{"compound": "polar orthorhombic ZrO₂ (Pca2₁) with C on 1.56% of anion sites, charge-compensated by vacancies on 1.56% of O sites", "system": "stress-free, Zr32CO62 cell", "method": "r2SCAN+rVV10", "density [g/cm³]": 5.980, "effective polar phonon frequency [cm-1]": 292}
{"compound": "tetragonal (P42/nmc) ZrO₂ co-doped with 6.25 at.% Ge and 6.25 at.% Sn (cation basis)", "system": "stress-free, one quasi-random Zr28Ge2Sn2O64 cell", "method": "r2SCAN+rVV10", "density [g/cm³]": 6.114}
{"compound": "solid Ca2(C9H21N2O)2(hmds)2 (C9H21N2O has SMILES CCC([O-])(CN(C)C)CN(C)C)", "system": "molecular crystal, space group Pbca, 4 formula units per primitive cell, hypothetical packing copied from the Sr analogue", "method": "rev-vdW-DF2", "density [g/cm³]": 1.133, "shortest lattice constant [Å]": 11.698, "middle lattice constant [Å]": 18.905, "longest lattice constant [Å]": 19.821}
{"compound": "RhAl (rhodium aluminide)", "space_group": "Pm3̄m, #221", "system": "random substitution of rhodium by chlorine, 11.8 per 100 lattice sites, or 24% of the Rh sites", "method": "GGA-PBEsol", "remark": "the lattice partly rebuilt itself on relaxing; a cell changed shape, which a film might not allow; not fully relaxed", "density [g/cm³]": 6.45, "volume change from the perfect crystal with as many sites (uncertain by 0.5 points or more) [%]": 11.9}
{"compound": "solid Ga2(C5H4N)2(Me)4 (C5H4N has SMILES [c-]1ccccn1)", "system": "molecular crystal, space group C2/c, 4 formula units per primitive cell, an ordered model of a disordered crystal", "method": "rev-vdW-DF2", "density [g/cm³]": 1.541, "lattice constant along the unique axis [Å]": 16.709, "lowest optical phonon wavenumber at Γ [cm-1]": 10}
{"compound": "Ir (iridium)", "space_group": "Fm3̄m, #225", "system": "random substitution of iridium by tantalum, 2.9 per 100 lattice sites", "method": "GGA-PBEsol", "density [g/cm³]": 22.5, "volume change from the perfect crystal with as many sites (uncertain by 0.5 points or more) [%]": 0.5}
{"compound": "solid Fe2(C3H6Se2)(CO)6 (C3H6Se2 has SMILES [Se-]CCC[Se-])", "system": "molecular crystal, space group P21, 2 formula units per primitive cell, an ordered model of a disordered crystal", "method": "rev-vdW-DF2", "density [g/cm³]": 2.328, "lattice constant along the unique axis [Å]": 13.202, "lowest optical phonon wavenumber at Γ [cm-1]": 20}
{"compound": "Ca,Nb-codoped polar orthorhombic ZrO₂ (Pca2₁) with 6.25% Ca and 12.5% Nb on the cation sites", "system": "stress-free, one quasi-random Zr26Nb4Ca2O64 cell", "method": "r2SCAN+rVV10", "density [g/cm³]": 5.889, "effective polar phonon frequency [cm-1]": 287}
{"compound": "Ru (ruthenium)", "space_group": "P6₃/mmc, #194", "system": "random substitution of ruthenium by cobalt, 3.1 per 100 lattice sites, begun with parallel moments", "method": "GGA-PBEsol", "density [g/cm³]": 12.6, "volume change from the perfect crystal with as many sites (uncertain by 0.5 points or more) [%]": -0.7}
{"compound": "TiSi₂ (titanium disilicide)", "space_group": "Fddd, #70", "system": "random substitution of titanium by tantalum, 2.9 per 100 lattice sites, or 9% of the Ti sites", "method": "GGA-PBEsol", "density [g/cm³]": 4.62, "volume change from the perfect crystal with as many sites (uncertain by 0.5 points or more) [%]": 0.3}
{"compound": "tetragonal (P42/nmc) ZrO2 with Ca on 6.25% of the cation sites and compensating vacancies on 3.12% of the O sites", "system": "clamped to the polar phase's (111) plane at 0% biaxial strain, in its own lowest orientation, one quasi-random Zr30Ca2O62 cell", "method": "r2SCAN+rVV10", "density [g/cm³]": 5.845, "effective polar phonon frequency [cm-1]": 217}
{"compound": "solid Ga2(C7H16NO2)2(Me)4 (C7H16NO2 has SMILES COCCNCC(C)(C)[O-])", "system": "molecular crystal, space group P-1, 2 formula units per primitive cell, hypothetical packing copied from the Al analogue", "method": "rev-vdW-DF2", "density [g/cm³]": 1.351}
{"compound": "solid FePb2(hfac)6", "system": "molecular crystal, space group P-1, 1 formula unit per primitive cell, an ordered model of a disordered crystal", "method": "rev-vdW-DF2", "density [g/cm³]": 2.530, "lowest optical phonon wavenumber at Γ [cm-1]": 20}
{"compound": "tetragonal (P42/nmc) Hf₀.₅Zr₀.₅O₂ co-doped with 9.38 at.% Ga and 9.38 at.% P (cation basis)", "system": "stress-free, one quasi-random Hf13Zr13Ga3P3O64 cell", "method": "r2SCAN+rVV10", "remark": "the tetragonal cell is distorted, and is tetragonal only on average", "density [g/cm³]": 7.608, "effective polar phonon frequency [cm-1]": 284}
{"compound": "Ge,Ce-codoped polar orthorhombic ZrO₂ (Pca2₁) with 3.12% Ge and 3.12% Ce on the cation sites", "system": "stress-free, one quasi-random Zr30GeCeO64 cell", "method": "r2SCAN+rVV10", "density [g/cm³]": 6.051, "effective polar phonon frequency [cm-1]": 299}
{"compound": "Al", "space_group": "Fm-3m", "system": "randomly placed Sn atoms on Al sites, 12.0 per 100 lattice sites", "method": "GGA-PBEsol", "density [g/cm³]": 3.58, "volume change from the perfect crystal with as many sites (uncertain by 0.5 points or more) [%]": 8.7}